Calculated properties

NiAs-type MgSe (space group P63/mmc), (11-20) surface, 11.5 Å film / HSE06 hybrid DFT / specific surface energy: 0.6 J/m^2
L12 Au3Cu, substitutional Al impurity at the Au site (Al_Au), 1 out of 24 / r2SCAN meta-GGA / ΔE_sub: -0.8 eV
ScHfIr2 (space group P4/mmm) / PET-MAD-S 1.6 (machine-learned potential) / softest optical mode frequency at q = 0 (negative if unstable): 73.11 cm⁻¹
Nb3VGa2C2 (space group P3m1) / MACE-MPA-0 (machine-learned potential) / bulk modulus: 167 GPa